Compound, Case, Theory, Remark, "O 1s binding energy shift in the initial-state approximation, relative to the O mean in the pristine film [eV]", "Initial-state contribution to the O 1s binding energy shift, referenced to the same atom with no defect present [eV]"
amorphous InGaZnO4 cooled from the melt at 270 K/ps, "O atom (bonded to 1 In and 2 Ga; 3.67 Å from the defect) at an O vacancy (charge 0; the missing O was bonded to 1 Ga and 2 Zn; nearest metals Ga at 1.5 Å, Zn at 1.7 Å, Zn at 1.9 Å, Ga at 2.7 Å and Ga at 2.7 Å)", r²SCAN, not checked against measurements; a learned potential made the glass; includes a lasting rearrangement of the glass; with the core hole its sign may differ, -0.29, -0.14